Relaxed structures from a DFT study of WC (P-6m2); WC-type structure, in tension along [2-1-13]

They can include metastable forms, forms that only their symmetry keeps from distorting, and reference structures, such as a clean host or a free molecule. Many lattices were held, and may come from another functional.

The crystal (WC), relaxed in r2SCAN with its tensile strain held at 1% and its other strains free:
{"group": "C2", "cell": {"a": 2.927, "b": 5.031, "c": 2.844, "beta": 90.66}, "sites": [["C", "2b", 0, 0.6665, 0.5], ["W", "2a", 0, 0.0002, 0]]}

The crystal (WC), relaxed in r2SCAN with its tensile strain held at 2.5% and its other strains free:
{"group": "C2", "cell": {"a": 2.951, "b": 5.014, "c": 2.858, "beta": 91.64}, "sites": [["C", "2b", 0, 0.6663, 0.5], ["W", "2a", 0, 0.0004, 0]]}

The crystal (WC), relaxed in r2SCAN with its tensile strain held at 5% and its other strains free:
{"group": "C2", "cell": {"a": 2.992, "b": 4.989, "c": 2.879, "beta": 93.23}, "sites": [["C", "2a", 0, 0.6663, 0], ["W", "2b", 0, 0.0004, 0.5]]}

The crystal (WC), relaxed in r2SCAN with its tensile strain held at 7.5% and its other strains free:
{"group": "C2", "cell": {"a": 3.033, "b": 4.967, "c": 2.901, "beta": 94.81}, "sites": [["C", "2b", 0, 0.6667, 0.5], ["W", "2a", 0, 0, 0]]}

The crystal (WC), relaxed in r2SCAN with its tensile strain held at 10% and its other strains free:
{"group": "C2", "cell": {"a": 3.08, "b": 4.94, "c": 2.921, "beta": 96.28}, "sites": [["C", "2b", 0, 0.6672, 0.5], ["W", "2a", 0, 0.9995, 0]]}

The crystal (WC), relaxed in r2SCAN with its tensile strain held at 12.5% and its other strains free:
{"group": "C2", "cell": {"a": 3.124, "b": 4.923, "c": 2.94, "beta": 97.83}, "sites": [["C", "2b", 0, 0.668, 0.5], ["W", "2a", 0, 0.9987, 0]]}

The crystal (WC), relaxed in r2SCAN with its tensile strain held at 15% and its other strains free:
{"group": "C2", "cell": {"a": 3.169, "b": 4.906, "c": 2.958, "beta": 99.37}, "sites": [["C", "2a", 0, 0.669, 0], ["W", "2b", 0, 0.9976, 0.5]]}

The crystal (WC), relaxed in r2SCAN with its tensile strain held at 20% and its other strains free:
{"group": "C2", "cell": {"a": 3.26, "b": 4.88, "c": 2.988, "beta": 102.54}, "sites": [["C", "2b", 0, 0.6718, 0.5], ["W", "2a", 0, 0.9949, 0]]}

The crystal (WC), relaxed in r2SCAN with its tensile strain held at 17.5% and its other strains free:
{"group": "C2", "cell": {"a": 3.215, "b": 4.892, "c": 2.974, "beta": 100.94}, "sites": [["C", "2b", 0, 0.6703, 0.5], ["W", "2a", 0, 0.9964, 0]]}

The crystal (WC), relaxed in PBEsol with its tensile strain held at 1% and its other strains free:
{"group": "C2", "cell": {"a": 2.915, "b": 5.009, "c": 2.837, "beta": 90.66}, "sites": [["C", "2b", 0, 0.6664, 0.5], ["W", "2a", 0, 0.0003, 0]]}

The crystal (WC), relaxed in PBEsol with its tensile strain held at 2.5% and its other strains free:
{"group": "C2", "cell": {"a": 2.939, "b": 4.992, "c": 2.85, "beta": 91.63}, "sites": [["C", "2b", 0, 0.6661, 0.5], ["W", "2a", 0, 0.0005, 0]]}

The crystal (WC), relaxed in PBEsol with its tensile strain held at 5% and its other strains free:
{"group": "C2", "cell": {"a": 2.979, "b": 4.963, "c": 2.873, "beta": 93.2}, "sites": [["C", "2a", 0, 0.666, 0], ["W", "2b", 0, 0.0006, 0.5]]}

The crystal (WC), relaxed in PBEsol with its tensile strain held at 7.5% and its other strains free:
{"group": "C2", "cell": {"a": 3.022, "b": 4.939, "c": 2.894, "beta": 94.75}, "sites": [["C", "2b", 0, 0.6662, 0.5], ["W", "2a", 0, 0.0004, 0]]}

The crystal (WC), relaxed in PBEsol with its tensile strain held at 10% and its other strains free:
{"group": "C2", "cell": {"a": 3.067, "b": 4.917, "c": 2.914, "beta": 96.28}, "sites": [["C", "2b", 0, 0.6668, 0.5], ["W", "2a", 0, 0.9999, 0]]}

The crystal (WC), relaxed in PBEsol with its tensile strain held at 12.5% and its other strains free:
{"group": "C2", "cell": {"a": 3.112, "b": 4.898, "c": 2.934, "beta": 97.79}, "sites": [["C", "2a", 0, 0.6676, 0], ["W", "2b", 0, 0.9991, 0.5]]}

The crystal (WC), relaxed in PBEsol with its tensile strain held at 15% and its other strains free:
{"group": "C2", "cell": {"a": 3.155, "b": 4.882, "c": 2.953, "beta": 99.33}, "sites": [["C", "2a", 0, 0.6686, 0], ["W", "2b", 0, 0.9981, 0.5]]}

The crystal (WC), relaxed in PBEsol with its tensile strain held at 20% and its other strains free:
{"group": "C2", "cell": {"a": 3.241, "b": 4.861, "c": 2.982, "beta": 102.62}, "sites": [["C", "2b", 0, 0.6714, 0.5], ["W", "2a", 0, 0.9952, 0]]}

The crystal (WC), relaxed in PBEsol with its tensile strain held at 17.5% and its other strains free:
{"group": "C2", "cell": {"a": 3.199, "b": 4.869, "c": 2.968, "beta": 100.93}, "sites": [["C", "2b", 0, 0.6699, 0.5], ["W", "2a", 0, 0.9968, 0]]}

The crystal (WC), relaxed in RPBE with its tensile strain held at 1% and its other strains free:
{"group": "C2", "cell": {"a": 2.949, "b": 5.068, "c": 2.866, "beta": 90.66}, "sites": [["C", "2b", 0, 0.6665, 0.5], ["W", "2a", 0, 0.0002, 0]]}

The crystal (WC), relaxed in RPBE with its tensile strain held at 2.5% and its other strains free:
{"group": "C2", "cell": {"a": 2.973, "b": 5.052, "c": 2.879, "beta": 91.64}, "sites": [["C", "2b", 0, 0.6662, 0.5], ["W", "2a", 0, 0.0004, 0]]}

The crystal (WC), relaxed in RPBE with its tensile strain held at 5% and its other strains free:
{"group": "C2", "cell": {"a": 3.014, "b": 5.025, "c": 2.902, "beta": 93.21}, "sites": [["C", "2b", 0, 0.6662, 0.5], ["W", "2a", 0, 0.0005, 0]]}

The crystal (WC), relaxed in RPBE with its tensile strain held at 7.5% and its other strains free:
{"group": "C2", "cell": {"a": 3.056, "b": 5.005, "c": 2.922, "beta": 94.82}, "sites": [["C", "2b", 0, 0.6666, 0.5], ["W", "2a", 0, 0.0001, 0]]}

The crystal (WC), relaxed in RPBE with its tensile strain held at 10% and its other strains free:
{"group": "C2", "cell": {"a": 3.101, "b": 4.98, "c": 2.942, "beta": 96.34}, "sites": [["C", "2b", 0, 0.6671, 0.5], ["W", "2a", 0, 0.9996, 0]]}

The crystal (WC), relaxed in RPBE with its tensile strain held at 12.5% and its other strains free:
{"group": "C2", "cell": {"a": 3.147, "b": 4.961, "c": 2.961, "beta": 97.85}, "sites": [["C", "2a", 0, 0.668, 0], ["W", "2b", 0, 0.9987, 0.5]]}

The crystal (WC), relaxed in RPBE with its tensile strain held at 15% and its other strains free:
{"group": "C2", "cell": {"a": 3.192, "b": 4.947, "c": 2.981, "beta": 99.37}, "sites": [["C", "2b", 0, 0.6691, 0.5], ["W", "2a", 0, 0.9976, 0]]}

The crystal (WC), relaxed in RPBE with its tensile strain held at 20% and its other strains free:
{"group": "C2", "cell": {"a": 3.28, "b": 4.927, "c": 3.011, "beta": 102.63}, "sites": [["C", "2b", 0, 0.6719, 0.5], ["W", "2a", 0, 0.9948, 0]]}

The crystal (WC), relaxed in RPBE with its tensile strain held at 18.75% and its other strains free:
{"group": "C2", "cell": {"a": 3.258, "b": 4.93, "c": 3.004, "beta": 101.81}, "sites": [["C", "2a", 0, 0.6711, 0], ["W", "2b", 0, 0.9956, 0.5]]}

The crystal (WC), relaxed in RPBE with its tensile strain held at 17.5% and its other strains free:
{"group": "C2", "cell": {"a": 3.236, "b": 4.935, "c": 2.997, "beta": 100.99}, "sites": [["C", "2a", 0, 0.6704, 0], ["W", "2b", 0, 0.9963, 0.5]]}
